First-principles data

| Compound | Symmetry | Case | Functional | Result |
|---|---|---|---|---|
| orthorhombic InRhCa | #62 | (001) surface, Ca termination above Rh | r²SCAN | surface energy 1.11 J/m2 |
| orthorhombic NiSO<sub>4</sub> | #63 | (110) surface, O termination above S and 2 O | r2SCAN+U | outer atoms move out from slab middle (O) -0.02 Å |